β-Ga2O3 (C2/m), Ca on Ga's site next to Ti on Ga's site, in its lowest form at each charge by hybrid DFT (HSE06) (remark: the supercell may bias an open shell's anisotropy; it may have changed its form; not checked against measurements) => change in formation energy at -2% biaxial strain in the (001) plane (charge +1, Fermi level at the valence band top) 454 meV
wurtzite CdS, Cd-site Pt by DD-RSH-CAM (remark: spin-orbit coupling matters here, and is left out; less sure for a partly filled d or f shell) => transition level above valence band (+1/0) 1.06 eV, transition level below conduction band (+1/0) 1.75 eV, transition level above valence band (0/-1) 2.19 eV, transition level below conduction band (0/-1) 0.62 eV
low-cristobalite SiO2 (101) facet terminated by single silanols at 4.9/nm², Cl atom (bonded to Sn; accepting an H bond from O; one of 2 alike) of intact adsorbed SnCl2, coverage 0.61 per nm² by r²SCAN+rVV10 => bond length Cl-Sn 2.42 Å, hydrogen-bond length from H to its acceptor (accepted from O) 2.31 Å, height above the adsorbate-free surface's top heavy atom 1.5 Å
Rh (Fm-3m), kink in the [011]-directed step bounding the (100) terrace, unreconstructed, from the vicinal (11 -2 1) surface with kinks 8.0 Å apart and terraces 9.8 Å wide by LDA on rescaled PBEsol geometries (remark: the same calculation in r2SCAN+rVV10 missed its lab check; not converged with the slab's thickness or the k-mesh) => kink formation energy 243 meV, mean distance between thermal kinks (estimated at 25 °C for independent kinks) 1700 nm, mean distance between thermal kinks (estimated at 200 °C for independent kinks) 52 nm, mean distance between thermal kinks (estimated at 400 °C for independent kinks) 9.1 nm
pristine AlN(10-10), ordered monolayer of the thiol C2H6S (R-SH → RS* + H*, R = ethyl, H* on a surface anion), 3.24 molecules per nm², 1 per cell by rev-vdW-DF2 (remark: not checked against measurements) => reaction energy per molecule (from the uncoated surface and the gas, negative if favourable) -3.14 eV, reaction energy per area (from the uncoated surface and the gas, negative if favourable) -10.2 eV/nm²
ZrHfO4 (Pc), pair made of Hf-site Al and Zr-site Y, polar orthorhombic phase, Hf and Zr in alternate (001) planes, charge -2, atom: O with 1 Al at 1.86 Å, 1 Hf at 2.07 Å and 1 Y at 2.32 Å, 1.9 Å from the defect by PBEsol ΔSCF on r²SCAN geometries (remark: such values missed their lab check) => core-level O 1s binding-energy shift (relative to the same site in the perfect crystal) -0.66 eV, core-level O 1s binding-energy shift (relative to the mean over O's sites in the perfect crystal) -0.89 eV
bare Cu(110), ordered monolayer of the phosphonic acid C4H11O3P (R-PO(OH)2 → RPO3H* + ½ H2, R = butyl), 3.19 molecules per nm², 2 per cell by optB88-vdW on rev-vdW-DF2 geometries (remark: not checked against measurements; noisy by about 0.05 eV) => work function of the uncoated surface 4.76 eV
pristine GaN(10-10), ordered monolayer of the carboxylic acid C13H10O2 (R-COOH → RCOO* + H*, R = biphenyl-4-yl, H* on a surface anion), 4.06 molecules per nm², 2 per cell by optB88-vdW on rev-vdW-DF2 geometries (remark: this kind of calculation missed its lab check; such changes were mostly too negative) => change in work function on coating (the step in the vacuum level, with no band bending) -1.32 eV
rhombohedral LaAlO3 (R-3c), Mg on Al's site, net spin 3 μB at charge +2 and 2 μB at charge +1 by hybrid DFT (HSE06) => transition level above valence band (+2/+1) 0.14 eV, transition level below conduction band (+2/+1) 5.33 eV
single W adatom on a 1-ML pseudomorphic Mo overlayer on Ta(110) by transition-state theory on RPBE with r²SCAN+rVV10's prefactor (remark: not checked against measurements; the added element's arrangement is assumed) => rate per path of hopping in the easiest direction (25 °C) 0.63 s⁻¹, rate per path of hopping in the easiest direction (100 °C) 170 s⁻¹, rate per path of hopping in the easiest direction (250 °C) 100000 s⁻¹, rate per path of hopping in the easiest direction (400 °C) 3.5e+06 s⁻¹
polar orthorhombic (Pca21) ZrO2 with Ba on 6.25% of the cation sites and Ta on 12.5% of the cation sites, stress-free, one quasi-random Zr26Ta4Ba2O64 cell, single domain, axis 1 the long one and 3 along the polarization as counted from fluorite by hybrid DFT (HSE06) (remark: not checked against measurements) => piezoelectric constant d33 -5.6 pm/V, piezoelectric constant d31 -20.8 pm/V, piezoelectric constant d32 -4.4 pm/V, piezoelectric constant d15 -12.0 pm/V, piezoelectric constant d24 3.5 pm/V, piezoelectric constant d33,f of a clamped film (along c) -8.40 pm/V
bare, distorted (100) surface of cubic TaN, surface Ta atom (bonded to 4 N, and to P of the adsorbate; 0.7 Å below the adsorbate-free surface's top heavy atom; one of 2 alike) beside reacted PCl3 (split into P (on N and Ta) and 3 × Cl (on Ta)), coverage 0.65 per nm² by RPBE ΔSCF on r²SCAN+rVV10 geometries (remark: its lab check passed, but had no case like this; the thin slab distorts; the surface is metastable, as it has a lower form; the slab is probably too thin, so it may be 0.4 eV off; its calibration, in a metal, may not carry over; other products may be lower) => core-level Ta 4f7/2 binding energy (from the Fermi level, calibrated to one measured line) 23.35 eV
near-interface In_As in the HfO2/In-terminated InAs(001) system, 1.1 Å into the InAs from interface 2, the lower cation-terminated (001) face of InAs against HfO2, at a site bonded to 4 In by TASK (remark: one site in one model; one charge is only metastable; the same calculation in HSE06 missed its lab check) => transition level above valence band of InAs (-1/-2) 0.72 eV
product complex of the gas-phase protolysis RuCp2 + PH3 → Ru(PH2)Cp + CpH, singlet by ωB97X-D3(BJ) => Ru-C distance (bond that the reaction breaks) 2.12 Å, Ru-C Mayer bond order (bond that the reaction breaks) 2.39, H-P distance (bond that the reaction breaks) 2.42 Å, H-P Mayer bond order (bond that the reaction breaks) 0.00, Ru-P distance (bond that the reaction forms) 2.42 Å, Ru-P Mayer bond order (bond that the reaction forms) 0.83
gas-phase ligand-exchange reaction Sn(CH3)3Cl + Al(CH3)3 → Sn(CH3)4 + Al(CH3)2Cl by ωB97X-D3(BJ) => activation entropy at 298 K and 1 bar (from separated reactants, singlet path) -194.1 J/(mol K), zero-point contribution to the activation enthalpy (from separated reactants, singlet path) 8.3 kJ/mol
initially bare 4H-SiC(11-20), after adsorbing 14.9 H per nm², 1.07 nm² cell by RPBE//r²SCAN+rVV10 (remark: r2SCAN+rVV10 missed its lab check on level shifts) => shift of the vacuum level from the unmodified surface (against the potential deep in the slab) -0.87 eV
wurtzite AlN with Mg on 16.7% of the cation sites and Si on 16.7% of the cation sites, (0001) film at -2% biaxial strain, one quasi-random Al32Mg8Si8N48 cell, uniform polarization reversal through the layered hexagonal structure by DFT (r2SCAN) (remark: the same calculation in r2SCAN+rVV10 missed its lab check; real films switch at far lower fields) => intrinsic coercive field from the path's steepest slope (forward) 47.2 MV/cm, intrinsic coercive field from the path's steepest slope (backward) 48.6 MV/cm
MgZn3Se4 (P-43m), Sc on Mg's site, an ordered alloy by r²SCAN with HSE06 band edges + a polaron self-interaction correction (remark: such peaks were too low in GaN; this method missed its lab check on levels) => emission peak if radiative (hole capture at charge 0) 2.14 eV
AlMo3 (Pm-3n), isolated [111] wire in vacuum, 0.42 nm in diameter,, 8 atoms per repeat, as Al2Mo6, 300 K, current along the wire by PBEsol on rescaled r²SCAN geometries (remark: not checked against measurements; partly reconstructed from the ideal cut; very sensitive to the Fermi level) => ballistic conductance 0.452 G₀, ballistic conductance per cross-sectional area 0.251 ×10¹⁵ S/m², ratio to the bulk's ballistic conductance per area 0.505, ratio to the bulk's conductivity (at the same constant relaxation time) 0.156, share of the ballistic conductance in the majority spin channel 34 %
InP, pair made of P-site S and the In vacancy, charge 0, spin 1, about Cs symmetry, nucleus: S with 3 In at 2.54 to 2.55 Å, part of the defect, 4.33 Å from the atom with the most spin by hybrid DFT (HSE06) (remark: the ground state is unsure; the isotropic part lacks core polarization) => isotropic ³³S hyperfine coupling a 0.65 MHz, axial ³³S hyperfine coupling b (A∥ = a + 2b) 0.30 MHz
gaseous Te(tBu)Cl⁻, doublet, anion of: (tert-butyl)chlorotellurium by ωB97X-D3(BJ) => Te-C distance (center to ligand) 2.166 Å, Te-Cl distance 2.925 Å, C-Te-Cl angle 87 degrees
HfAl3 (I4/mmm), freestanding (112) thin film (t = 1.41 nm), D022 structure, 6 atomic layers, 300 K, current along [1-10] by DFT (r2SCAN) (remark: not checked against measurements) => ballistic conductance per width (Fermi level shifted by -0.2 eV) 5.61 G₀/nm, ballistic conductance per width (Fermi level shifted by -0.1 eV) 5.99 G₀/nm, ballistic conductance per width (Fermi level shifted by +0.1 eV) 6.52 G₀/nm, ballistic conductance per width (Fermi level shifted by +0.2 eV) 5.92 G₀/nm
NbSi2 (P6222), O interstitial, under 1 bar of O2, if no compound forms by RPBE on rescaled r²SCAN geometries (remark: not checked against measurements) => log10 of the solubility in O atoms per host atom (100 °C) -7.1, log10 of the solubility in O atoms per host atom (400 °C) -6.1, log10 of the solubility in O atoms per host atom (800 °C) -5.5
a-In-Zn-O (cation ratio In:Zn = 2:1), In atom (bonded to 6 O at 2.07 to 2.46 Å), defect-free, quenched sample 6 by LAK on r²SCAN geometries (remark: such values missed their lab check, which had only other elements; a learned potential made the glass) => quadrupole coupling C_Q of ¹¹⁵In 227 MHz